First-principles data

crystal; space group; case; theory; remark; length of lattice vector a [Å]; mean dopant–neighbour distance over the 6 closest atoms [Å]; lattice volume change on a per-atom basis [%]
orthorhombic AlGaSb2; No. 21; substitutional Se impurity at the Sb site, 1 in every 16 substituted; DFT (r2SCAN); doubtful: the cells may differ in a second way, such as a distortion that only some of them made, so their differences needn't come from the stated change; 3.249; 2.994; 0.329